Simulation summary

With ωB97M-V//ωB97X-D3(BJ), we obtain for the ligand-exchange pathway from ScBr3 + SiH2I2 to ScBr2I + SiH2BrI in the gas phase (remark: not checked against measurements) an enthalpic barrier at 298 K from infinitely separated reactants along the singlet reaction path of 15.4 kJ/mol.
Calculations on the reaction Si-O + H2 → Si-H + H-O of one molecule with one Si-O bond in amorphous Si44O66 (SiOₓ, x = 1.5) (for a single 1.66 Å bond selected for its low transition-state energy, attacked Si coordinated by 2 O and 2 Si, leaving O by 2 Si, Si–O–Si angle 147°) with r2SCAN+rVV10 (remark: not checked against measurements; the glass is a bond-switching model) yield an energy of the pre-reaction complex relative to the gas-phase molecule and the bare glass of -0.14 eV.
Calculations on a C atom (in C4H10AlO; bonded to 3 H and C; one of 2 alike) of the adsorbed product of the step AlMe2(OiPr) → AlMe(OiPr)* + Me* on clean (100) surface of TiN (0.86 nm⁻² coverage) with RPBE ΔSCF on r2SCAN+rVV10 geometries (remark: its lab check passed, but had no case like this; the program warned about the relaxation's electronic state; the product may have lower forms; the hole is probably overscreened in this small cell; a charge-transfer final state, so the main line may lie higher) yield a C 1s binding energy (referenced to the Fermi level, calibrated to one measured line) of 286.24 eV.
With rev-vdW-DF2//r2SCAN+rVV10, we obtain for the reaction O-Ni(C5H5)* + H2S → O-Ni(SH)* + CpH (co-reactant's ligand exchange; following O-H* + NiCp2 → O-Ni(C5H5)* + CpH; the grafted Ni is bonded to one O of the surface) on α-cristobalite SiO2(101) with 4.9 single Si-OH groups per nm² (1.63 nm² simulation cell) (remark: not checked against measurements) a reactant adsorption energy (negative if bound) of -0.73 eV, a reaction energy with both reactants and products at infinite separation of 0.73 eV, a best-site reaction energy including product desorption, from separated reactants to separated products (best of the sites found) of 0.59 eV, a product-complex energy relative to the separated reactants (products adsorbed, not yet desorbed) of -0.95 eV and a ΔE_des of the gaseous product of 1.68 eV.
With harmonic transition-state theory on RPBE//rev-vdW-DF2, we obtain for CH3CH2OH* → CH2CH2OH* + H* on Ru(0001) with 1.3 2,4-dimethylpentadienyl ligands per nm² preadsorbed (1.59 nm² cell, dmpd: 2,4-dimethylpentadienyl) (remark: any barrier to entering the layer is left out) a log10 of the reactive uptake coefficient at 300 °C, excluding site blocking by the layer of -13.4.
Calculations on the reaction Mo(CH2CHCH2)Cp(CO)2* → MoCp(CO)2* + CH2CHCH2* on Mo(110) precovered with 9.1 NH per nm² (1.75 nm² cell) with RPBE//rev-vdW-DF2 (remark: the layer has a lower arrangement that the search missed; the layer rearranges into a higher form than its reference, and a lower one may exist; the barrier may be far too high, as the top wasn't joined to the reactant; no saddle, as the path falls straight to the products; the reactant is unbound in this method, so this means little) yield a barrier along the proposed path, relative to the adsorbed reactant of 0.41 eV.
Calculations on a shorted metal-ferroelectric-metal structure of Pca2_1 Hf0.5Zr0.5O2(001) with W(110) as top and bottom electrodes (8 cation planes, ordered alloy, bcc W strained to the film, abrupt single-domain model, polarization relative to cubic fluorite, pointing from bottom to top, one extra H atom between cation planes 3 and 4 from the bottom, one per 79 Å², neutral cell) with LDA on r2SCAN+rVV10 geometries (remark: not checked against measurements) yield an added-H formation energy with H2 at 0 K as reference, no corrections of 0.74 eV.
With rev-vdW-DF2, we obtain for CH3CH(CH3)NCCH3 adsorbed on the Al-terminated Ni2Al3(10-11) surface a d(C_ads–Al_surf), shortest of 2.01 Å, a d(N_ads–Al_surf), shortest of 1.96 Å, a largest C-C bond length inside the adsorbate of 1.53 Å and a longest carbon-nitrogen bond length in the adsorbate of 1.52 Å.
With ωB97M-V//r2SCAN+rVV10 with a CCSD(T) cluster correction, we obtain for the reaction SiCl2(g) + H* → SiHCl2* (insertion in a surface bond) at a surface Ge atom on H-covered Ge(111) (1.25 nm² cell) (remark: not checked against measurements) an activation barrier from the adsorbed state of 0.59 eV, a TS energy vs. separated reactants of 0.27 eV and a reverse barrier of 2.29 eV.
Calculations on an In atom (neighbours O at 2.01, 2.15, 2.35, 2.36 and 2.50 Å; H at 1.76 Å; nearest metal Zn at 3.07 Å; 1.76 Å from the defect) at an O vacancy holding one H (charge -1; as H on metal; the missing O was bonded to 3 In and 1 Zn; nearest metals In at 1.9 Å, In at 2.1 Å, In at 2.6 Å, Zn at 2.7 Å and In at 2.9 Å) in non-crystalline In-Zn oxide of metal composition In:Zn = 2:1 with LAK on r2SCAN geometries (remark: such values missed their lab check, which had only other elements; a learned potential made the glass; it may ionize in a larger cell; metals trap two of the electrons, and in HSE06 such forms are almost never as stable as charge +1) yield a ¹¹⁵In nuclear quadrupole coupling constant (C_Q) of -432 MHz and an asymmetry parameter of the nuclear quadrupole interaction of 0.54.
Calculations on Br bound to a monovacancy in nickel (space group Fm-3m) (FM spin configuration) with PBEsol on rescaled RPBE geometries (remark: not checked against measurements; the small cell strains the interstitial, raising its energy) yield a log10 of the vacancy-to-host-atom ratio at which half of the bromine is trapped at 100 °C of -75.6, a log10 of the vacancy-to-host-atom ratio at which half of the bromine is trapped at 400 °C of -42.1 and a log10 of the vacancy-to-host-atom ratio at which half of the bromine is trapped at 800 °C of -26.5.
Calculations on the (100) iridium monosilicide surface (space group Pnma) (MnP prototype, axis order b < a < c, 16.6-Å slab, 1×1 relaxation cell, cleavage between planes spaced 0.76 Å, Si termination on both surfaces, Si at a depth of 1.79 Å below the outermost atom) with DFT (r2SCAN) yield an outward relaxation relative to the bulk-terminated position of 0.00 Å, an in-plane shift Δr∥ from the bulk lattice site of 0.00 Å, a Bader charge of 1.46 e and a nearest Si–Ir separation of 2.345 Å.
With LAK on r2SCAN geometries, we obtain for an O atom (bonded to 1 In and 2 Ga at 1.84 to 2.10 Å) in non-crystalline In-Ga oxide of metal composition In:Ga = 1:5 (quenched structure 5, no defects) (remark: such values missed their lab check; a learned potential made the glass) a C_Q (e²qQ/h) of ¹⁷O of 5.13 MHz.
Calculations on H2O2 on a-Al2O3 with 7.2 F per nm² (adsorbed as the whole molecule, 0.90 per square nanometre) with r2SCAN+rVV10 (remark: not checked against measurements; one small patch, and a learned potential made the glass; the surface is metastable, as it has a lower form; a bond of the surface opens) yield a binding energy to the surface (negative if bound) of -1.35 eV.
With harmonic transition-state theory on rev-vdW-DF2, we obtain for CoCl2* + H* → CoCl* + HCl* on Co/Si-terminated CoSi(100) with 15.4 H·nm⁻² preadsorbed (periodic surface cell of 1.17 square nanometres) (remark: this method missed its lab check on clean surfaces' barriers; the program warned about an electronic state; no saddle, and the path may rise further) a log10 of the reverse rate constant in s⁻¹ at 300 °C, per site at unit coverages of 4.6.
Calculations on a Mg substitutional on Zn paired with an Ag substitutional on Zn in zinc monoxide (charge +1, spin 1, about C1 symmetry, nucleus: Zn with 4 O at 1.95 to 2.02 Å, 3.41 Å from the atom with the most spin) with hybrid DFT (HSE06) (remark: the isotropic part lacks core polarization) yield a principal component of A(⁶⁷Zn) with the smallest absolute value of -4.91 MHz, a zinc-67 hyperfine interaction along the principal axis of intermediate coupling strength of -5.45 MHz and a principal component of A(⁶⁷Zn) with the largest absolute value of -7.04 MHz.